| crystal | symmetry | functional | result |
|---|---|---|---|
| BiInTeO6 | P-31c | r2SCAN meta-GGA | in-plane electron effective mass m*ab 0.46 m0; electron effective mass along [001] 0.71 m0 |
| Ba2Zn6Ga3 | P-62m | r2SCAN meta-GGA | ε1 at 633 nm -4.1; imaginary part of the dielectric function at 633 nm 24 |
| Ni3Cu2Zn2 | C2/m | r2SCAN meta-GGA | volume per atom 11.4 Å3/atom |
| Cs2ThAt6 | Fm-3m | r2SCAN+rVV10 | energy above the convex hull 0.0 meV per atom; density 6.39 g cm⁻³; energy of formation including the spin-orbit interaction -1.266 eV/atom |
| NaHfO(PO4) | C2/c | r2SCAN meta-GGA | heat of formation -2.96 eV/atom |
| LaAu2Ga2 | P4/nmm | r2SCAN meta-GGA | resistivity × MFP, worst axis 20.7 ×10⁻¹⁶ Ω m² |
| Cs2LiMnS4 | Fddd | r2SCAN+rVV10 shifted to the HSE06 gap | refractive index n along [100] at λ = 589 nm 3.00; index of refraction along b at a wavelength of 589 nm 2.69; refractive index along the c axis at 589 nm 2.35 |
| Zr4CoRh3 | Pm | r2SCAN meta-GGA | heat of formation -0.69 eV/atom |